Computed values

Formula	Symmetry	Case	Functional	Remark	Result
D03 triiron aluminide	-	+1.5% uniaxial strain parallel to [110]	r²SCAN	doubtful: the cells may differ in a second way, such as a distortion that only some of them made, so their differences needn't come from the stated change	volume 12 Å3/atom
Al4B3N3As4	R3m	-	GGA-PBEsol	-	volume 13 Å3/atom
C10H6F2AuI4N2	P-1	-	MS-PBEl	doubtful: the average over energy may be far from the value at the Fermi level itself, and can even change the other way	D(E) averaged from about 0.4 eV below to about 0.4 eV above EF 0.109 states/eV per atom
In2Zn3Se6	R3	+2.25% uniaxial strain parallel to [11-20]	GGA-PBEsol	-	hole conductivity effective mass (directional harmonic mean) 0.280 m0; E_strained − E_unstrained 2.171 meV/atom; stress along the uniaxial loading direction (positive for tension) 1.295 GPa
HfCuNS	R-3m	-	r²SCAN	-	volume 14 Å3/atom
C10H12N2O4	P-1	-	rVV10	-	hole conductivity effective mass (directional harmonic mean) 1.867 m0
BiPd6Sr	Cmmm	-	GGA-PBEsol	-	E_form -0.3 eV atom⁻¹
ordered ZnS0.625Se0.25Te0.125	P3m1	-	LAK	doubtful: it includes the strain energy of another functional's geometry	E_form -1.0 eV atom⁻¹
C2H4N4	P2_1/c	-	evGW0@PBEsol	-	calculated direct gap Eg,dir 7.656 eV
CoFe6Si	P4/mmm	-	SevenNet-0 (machine-learned potential)	-	shear modulus (VRH average) 41.38 GPa; VRH Young's modulus 109.7 GPa; elastic stiffness c11 258.6 GPa; elastic stiffness c12 60.90 GPa; elastic stiffness c13 106.7 GPa; elastic stiffness c33 89.31 GPa
stannite-type SnHgCu2Te4	-	+1.5% (100) biaxial strain	PET-MAD-S 1.6+D3(BJ) (machine-learned potential)	-	E_strained − E_unstrained 1.670 meV/atom; mean biaxial stress (tension positive) 0.618 GPa
SnPbS3	Cmcm	-	LDA	-	bulk modulus K 60 GPa
Al4BN4P	R3m	-	MACE-MPA-0 (machine-learned potential)	-	E_form -0.8 eV atom⁻¹
Ti4PdCu	I422	-	r²SCAN	-	volume 16 Å3/atom
Nb8CuNi3	C2/m	-	GGA-PBEsol	without LO-TO splitting	highest phonon wavenumber at q = 0 (without LO–TO splitting) 261 cm⁻¹
SnAl4Sb2Se	I-42m	-	SCAN	-	calculated Eg 1.2 eV